First-principles data

Within DFT-HSE06, interstitial fluorine (F_i) in zinc-blende AlP (net charge -1 e) (remark: rough, as an atom is too loosely held to be harmonic) is found to have a F self-force constant along the softest principal axis of 3.7 eV/Å², an on-site force constant of F along the intermediate principal axis of 5.0 eV/Å² and an on-site spring constant k_max of fluorine in the direction of greatest stiffness of 5.4 eV/Å².